r2SCAN+rVV10 predicts that RbLi₂Bi₃Se₆ [C2/m, no. 12] has a theoretical density of 5.76 g/cm3, a decomposition energy (negative if stable) of 26 meV per atom and a cohesive energy per atom of 3.15 eV atom⁻¹.